Crystal; Symmetry; Case; Method; Remark; Result
RhF6 adsorbed on Al/Rh-terminated RhAl(110) precovered with 5.9 CH3 per nm²; -; 1.01 nm² cell; rev-vdW-DF2; "this method missed its lab check on clean surfaces; a pose with a barely broken bond is lower; an adsorbed state may be short-lived; it may split as it lands"; chemisorption or physisorption energy (negative if bound) -6.81 eV
Ge–Ge bond rupture on NH2O⁻ attack in aqueous medium (germanium represented by the cluster Ge(GeH3)2(OH)–GeH3); -; 3 further explicit waters, etchant at 1 mol/L, associative path; ωB97M-V/C-PCM//B3LYP-D4; "this method missed its lab check; no saddle was found, so a constrained structure stands in for it"; G(TS2) − G(separated reactants) for the Ge–Ge bond-breaking step at 25 °C 50.1 kJ mol⁻¹
clean InAs(110) surface; -; "etch step (*As)(*Br)InBr2 → the surface without it + InBr3(g) (InBr3 leaving; once the site has reacted with 3 Br2), 1.57 nm² cell"; RPBE//r2SCAN+rVV10; "not checked against measurements; a lower path may exist; no saddle was found"; energy barrier 0.32 eV
Al2O3(0001) (α phase, clean surface); -; "surface Al atom (bonded to 3 O, and to N of the adsorbate; 0.3 Å above the adsorbate-free surface's top heavy atom) beside intact adsorbed MeNH2, coverage 0.73 per nm²"; r2SCAN+rVV10; -; "Al–O bond length 1.72 Å; bond length between surface Al and adsorbate N 1.96 Å"
hydroxylated α-cristobalite SiO2(101) (single silanols, 4.9 OH/nm²); -; band of the bend of OH bonded to Ru and Si (one mode per cell) at the reacting site before the step O-Ru(C5H5)* + H2O → O-Ru(OH)* + CpH (earlier: RuCp2 binds at O-H and loses Cp as CpH), 1.6 nm² cell; GGA-PBEsol; not checked against measurements; IR band intensity per simulation cell (electric field along the surface normal) 7.5 km/mol
gas-phase dissociative ionization e⁻ + GaCl2(OiPr) → GaCl2 + OiPr⁺ (rearranged) + 2 e⁻; -; -; CCSD(T)//ωB97X-D3(BJ); not checked against measurements; thermochemical onset at 0 K 9.60 eV
amorphous InGaZnO_x (In/Ga/Zn molar ratio 5/1/6); -; "In atom (bonded to 6 O; 3.28 Å from the defect) at an O vacancy with one H 2.7 Å away (charge -1; as H on metal; the missing O was bonded to 1 In, 1 Ga and 1 Zn; the metals nearest to the vacant site are Ga at 1.6 Å, Zn at 1.7 Å, In at 2.3 Å, Zn at 3.2 Å and Zn at 3.7 Å)"; r²SCAN; "such values missed their lab check, which had only other elements; a learned potential made the glass; it may ionize in a larger cell; metals trap two of the electrons, and in HSE06 such forms are almost never as stable as charge +1"; "¹¹⁵In quadrupole coupling C_Q (eQV_zz/h) 178 MHz; asymmetry parameter of the nuclear quadrupole interaction 0.80"
amorphous GeSe2; -; reaction Se-Se + H2S → Se-SH + H-Se of one molecule with one Se-Se bond, at one 2.36 Å bond picked as typical, with the attacked Se bonded to 1 Se and 1 Ge, and the leaving Se to 1 Ge and 1 Se at an angle of 98° to the bond; PBE0-D3(BJ) on r2SCAN+rVV10 geometries; "the same calculation in r2SCAN+rVV10 missed its lab check on reaction energies; a learned potential made the glass"; net reaction energy E_rxn (reference: molecule in vacuum and empty glass matrix, negative values favorable) 0.21 eV
the aqueous cleavage of the Si-Cl bond of Si(SiH3)3-Cl (a cluster model of silicon after a halogen's etch) by HF; -; 3 further explicit waters, etchant at 1 mol/L, associative path; ωB97M-V/C-PCM//B3LYP-D4; this method missed its lab check; "Gibbs free energy of the first transition state (Si-F bond formation and H transfer) relative to the separated reactants at 25 °C 34.2 kJ mol⁻¹; Gibbs free energy of the intermediate (adduct) relative to the separated reactants at 25 °C 21.5 kJ mol⁻¹; G(product complex) − G(separated reactants) at 25 °C 7.3 kJ mol⁻¹"
wurtzite AlN; P63mc; S on N's site next to interstitial N, charge 0, Cs symmetry, local vibrational mode: the 2nd highest of 2; r²SCAN; may lie within the host's longitudinal optical band; isotopic shift in harmonic frequency on replacing the defect's ¹⁴N with ¹⁵N -20.0 cm^-1
supported Zn_6 cluster on 1L PtSe2 (1T polytype); -; lowest form found, unreacted with the surface; GGA-PBEsol; "the same calculation in r2SCAN+rVV10 missed its lab check; a larger cell may hold a lower, longer shape; the flat form isn't level"; "binding energy per atom relative to isolated adatoms (positive = bound) 0.34 eV; adatom detachment energy (one atom, final state an isolated adatom) 0.45 eV; E_form per atom (vs. bulk metal) 0.87 eV; cluster binding energy per atom with respect to atoms in vacuum (> 0 if bound) 0.71 eV; fragmentation energy into adsorbed clusters of 4 and 2 atoms 0.82 eV; fragmentation energy into adsorbed clusters of 3 and 3 atoms 1.00 eV"
F adsorbed on clean HfN(100), coverage 29.4 nm⁻²; -; 0.81 nm² cell; RPBE//r2SCAN+rVV10; "a rebuilt layer, which a real surface needn't reach; the slab may be too thin"; "E_vac − EF 6.62 eV; work function change relative to the unmodified surface 4.41 eV"
indium gallium oxide (amorphous, 1 In per 2 Ga); -; "Ga atom (bonded to 5 O; 3.61 Å from the defect) at an O vacancy (charge 0; the missing O was bonded to 3 Ga; nearest metals Ga at 1.5 Å, Ga at 1.6 Å, Ga at 2.6 Å, In at 3.1 Å and Ga at 3.4 Å)"; r²SCAN; "such values missed their lab check; a learned potential made the glass"; "⁷¹Ga NMR quadrupolar coupling parameter C_Q -16.9 MHz; asymmetry parameter of the nuclear quadrupole interaction 0.14"
lanthanum- and fluorine-doped tetragonal HfO2 (space group P42/nmc) with La on 12.5% of the cation sites and F on 6.25% of the anion sites; -; stress-free, one quasi-random Hf28La4O60F4 cell; GGA-PBEsol; "not checked against measurements; the tetragonal cell is distorted, and is tetragonal only on average"; ⟨ε∞⟩ 4.98
the gas-phase ligand exchange HfI4 + BCl3 → HfClI3 + BCl2I; -; -; transition-state theory with Eckart tunneling on r2SCAN-D4//ωB97X-D3(BJ); not checked against measurements; "log₁₀ of the rate coefficient in cm³ molecule⁻¹ s⁻¹ at 100 °C in the high-pressure limit -19.1; log₁₀ of the rate coefficient in cm³ molecule⁻¹ s⁻¹ at 200 °C in the high-pressure limit -18.1; log₁₀ of the rate coefficient in cm³ molecule⁻¹ s⁻¹ at 300 °C in the high-pressure limit -17.4; log₁₀ of the rate coefficient in cm³ molecule⁻¹ s⁻¹ at 400 °C in the high-pressure limit -16.9"
orthorhombic Hf0.5Zr0.5O2 capacitor with TiN(111) electrodes and an excess of 5.6 oxygen atoms per nm²; -; "N atom (bonded to 6 Ti at 2.05 to 2.11 Å; 3.0 Å from the defect's centre; 1.1 Å into the electrode from the electrode's outer plane that the polarization points towards) at F on N's site (1.0 Å into the electrode from the electrode's outer plane that the polarization points towards) in a stack"; LAK ΔSCF on r2SCAN geometries; "atoms' shifts narrowly missed their lab check; one small model of the interface; the oxide has a head-to-head domain wall"; "Fermi-level-referenced N 1s binding energy (calibrated with one measured line) 397.78 eV; EB(N 1s) − mean EB(N 1s, defect-free electrode interior) 0.89 eV"
GaAl7N8; Cm; Re on Al's site, an ordered alloy, on the 4b site with 4 N neighbours at a mean 1.89 Å, in the growth that favours it most, with chemical potentials relative to the elements of 0 eV for Re and -2.23 eV for Al; r2SCAN with HSE06 band edges; "an unsure finite-size correction; not checked against measurements"; "formation energy at the VBM for charge state +4 -1.53 eV; formation energy at the VBM for charge state +3 -1.38 eV; formation energy at the VBM for charge state -3 19.94 eV"
SiHCl3* → SiHCl2* + Cl* on Si-precovered Co/Si-terminated CoSi(100) (13.7 Si/nm²); -; 1.17 nm² cell; RPBE//rev-vdW-DF2; "the saddle is mainly another motion than the bond's breaking; it binds differently on the clean surface"; transition-state destabilization relative to the clean surface, both energies referenced to the gas (positive = less stable) 1.07 eV
the first transition state in the aqueous cleavage of the Si-O bond of Si(OSiH3)(OH)2-OH (a cluster model of SiO2) by HO2⁻ (keeping its O-O bond); -; "3 further explicit waters, etchant at 1 mol/L, associative path; at this point: Si-O forms"; ωB97M-V/SMD//B3LYP-D4; -; "Wiberg index of the scissile Si–O bond to the leaving group 0.73; IAO partial charge of the central Si 1.87 e; leaving-oxygen IAO charge -0.94 e; WBI(Si–O, forming) 0.25"
Ge(100)-2×1 saturated with one OH and one H per dimer (OH groups aligned on one side of the row); -; "band of the N-C stretch of CH3 bonded to N (mixed with the N-C stretch of CH2 bonded to C and N; the higher in wavenumber of 2 such; 3 modes per cell) at the reacting site after the step O-H* + Hf(NEtMe)4 → O-Hf(NEtMe)3* + HNEtMe, 1.3 nm² cell"; r2SCAN+rVV10; the product may have lower forms; "mean bond length ⟨r⟩ of the stretching bonds 1.453 Å; longitudinal Cartesian force constant between the bonded atoms 19.8 eV/Å²; band composition (share of the assigned motion) 42 %"
Co; Fm-3m; Br migration by the interstitial mechanism, ferromagnetic, on the way Br takes a site of Co and pushes that atom out, under 1 bar of Br2, as if the solution stayed dilute and no compound formed; RPBE + harmonic transition-state theory; "not checked against measurements; the small cell strains the interstitial, raising its energy; the small cell strains the saddle, raising its energy; one saddle of the network is mostly a move of host atoms, with an assumed prefactor"; "log₁₀ of the permeability Φ (atoms m⁻¹ s⁻¹) at 100 °C -73.5; log₁₀ of the permeability Φ (atoms m⁻¹ s⁻¹) at 400 °C -32.4; log₁₀ of the permeability Φ (atoms m⁻¹ s⁻¹) at 800 °C -13.2"
Pca2_1 Hf0.5Zr0.5O2 (101) slab in vacuum (8 cation layers); -; polar axis c, Hf and Zr in alternate planes, with 3 × (O added as a peroxide) on each face per 37 Å² cell; r2SCAN on r2SCAN+rVV10 geometries; "not checked against measurements; includes the effect of the field from its faces' net charge; the bare film is only metastable"; adsorption energy per O atom as peroxide, relative to the bare film and O2 (negative if favorable) 0.287 eV
the reaction AlCl2* → AlCl* + Cl* on Al/Co-terminated CoAl(110) precovered with 5.5 P per nm²; -; 0.91 nm² cell; harmonic transition-state theory on RPBE//rev-vdW-DF2; "the program warned about an electronic state; the saddle has no imaginary mode on a rigid slab; the surface itself rearranges"; "log10 of the forward rate constant in s⁻¹ at 200 °C 1.6; log10 of the forward rate constant in s⁻¹ at 300 °C 3.5; log10 of the forward rate constant in s⁻¹ at 400 °C 4.8"
reaction of HCl with Zn(OH)(H2O)2–TeH (model compound for ZnTe) that cleaves the Zn–Te linkage in aqueous solution; -; 3 further explicit waters, etchant at 1 mol/L, its parts already together, a path on which the metal first binds the new group; ωB97M-V/C-PCM//B3LYP-D4; "this method missed its lab check; includes the metal's uptake of water; the metal may hold too few waters"; "G_rel of the reactant complex (RC) at 25 °C, with the infinitely separated reactants set to zero -72.3 kJ mol⁻¹; free energy of the Zn–Cl bond-forming transition state TS1 relative to the isolated reactants at 25 °C -63.8 kJ mol⁻¹; G_rel of the intermediate after coordination of a new non-water ligand to the metal and before bond cleavage (25 °C, reference: separated reactants) -90.0 kJ mol⁻¹; G(product complex) − G(separated reactants) at 25 °C -57.5 kJ mol⁻¹"
initially unpassivated silicon (111), 2×2 adatom model with rest atoms, after adsorbing 7.8 fluorine atoms per nm²; -; removal of one surface atom as SiF4(g), 1.53 nm² cell; RPBE//r2SCAN+rVV10; "not checked against measurements; a rebuilt layer, which a real surface needn't reach; an upper bound"; lowest removal energy found among the sites, with any ligands supplied by the surface 1.30 eV
the gas-phase ligand exchange Ti(CH3)2Cp2 + SiH2Cl2 → Ti(CH3)Cp2Cl + SiH2ClCH3; -; -; ωB97M-V//ωB97X-D3(BJ); not checked against measurements; "H(products) − H(reactants) at 298 K -96.1 kJ mol⁻¹; ΔG_rxn (100 °C, 1 bar) -99.1 kJ mol⁻¹; ΔG_rxn (200 °C, 1 bar) -99.8 kJ mol⁻¹; ΔG_rxn (300 °C, 1 bar) -100.4 kJ mol⁻¹; ΔG_rxn (400 °C, 1 bar) -101.0 kJ mol⁻¹"
one NH3 molecule on suspended single-layer hexagonal BN containing an 16-atom vacancy of four rings fused as in pyrene, with 10 edge atoms each passivated by a single H; -; the relaxed defect's two sides differ, and one is called the upper; HSE06-D3(BJ) on r2SCAN+rVV10 geometries; "r2SCAN+rVV10 missed its lab check on the few such cases measured; partly strain, at r2SCAN+rVV10's lattice constant; only a gas that has settled in a well meets a barrier"; permeation transition-state energy relative to the gas phase -0.28 eV
the reaction Cu(P(CH3)3)(Cp)* → Cu(cyclo[CCHCHCHCH])(P(CH3)3)* + H* on Al-terminated θ-CuAl2(001) precovered with 6.6 CH3 per nm²; -; 1.83 nm² cell; rev-vdW-DF2; "this method missed its lab check on clean surfaces' barriers; the surface itself rearranges; the layer rearranges into a higher form than its reference, and a lower one may exist"; reaction barrier measured from the adsorbed reactant 1.07 eV
O-vacancy defect near the interface of an amorphous Al2O3 film on amorphous SiO2; -; 0.5 Å into the amorphous SiO2 from interface 1; HISS; "one site in one model; shallow levels aren't counted; a lower state of another sort isn't counted"; "stable charge state at the a-Al2O3 VBM 2 e; q at EF = E_CBM of amorphous Al2O3 0.00 e"
PtF6* → PtF5* + F* elementary reaction on Si-terminated PtSi ((011) facet, axes b < a < c) with an Pt precoverage of 17.7 per nm²; -; 1.58 nm² cell; harmonic transition-state theory on r2SCAN+rVV10//rev-vdW-DF2; "the same calculation in rev-vdW-DF2 missed its lab check on clean surfaces' barriers; may be too fast, as any rise to the separated fragments isn't counted"; "log10 of the forward rate constant in s⁻¹ at 200 °C 2.9; log10 of the forward rate constant in s⁻¹ at 300 °C 4.6; log10 of the forward rate constant in s⁻¹ at 400 °C 5.8; log10 of the reaction probability per incident gas molecule at 300 °C 0.0"
a (110) superlattice of perovskite SrTiO3 and SrHfO3; -; 3 and 1 cation planes in turn, stress-free, space group P21, pseudocubic axes a ≤ b; PBEsol on r2SCAN+rVV10 geometries; this method missed its lab check; "optical dielectric constant along the a axis 5.62; bb component of the electronic dielectric tensor 5.67; optical permittivity ε∞ along c 5.30"
pre-reaction complex for the gas-phase abstraction reaction In(CH3)3 + NH2 → In(CH2)(CH3)2 + NH3; -; doublet; PBE0-D3(BJ)//ωB97X-D3(BJ); not checked against measurements; ΔH(298 K) relative to separated reactants -70.0 kJ mol⁻¹